Compound & Symmetry & Functional & Formation energy from the elements [eV per atom] \\
\hline
Al$_6$NiPt$_2$ & P-3m1 & PBEsol & -0.72 \\
CaDyN$_2$NbO$_4$Ti & P2$_1$ & r2SCAN & -2.79 \\
STe$_8$ & C2 & r2SCAN+rVV10 & 0.02 \\
YAlSe2Cl2 & P2/c & r2SCAN & -1.87 \\
CsNdO$_{12}$Sb$_4$ & P-31m & r2SCAN & -1.95 \\
As$_3$CoFe$_2$Na$_3$ & Pmmn & r2SCAN & -0.39 \\
La6YCd & P-62c & r2SCAN & -0.07 \\
CaMnSb$_3$ & Pbcm & r2SCAN & -0.50 \\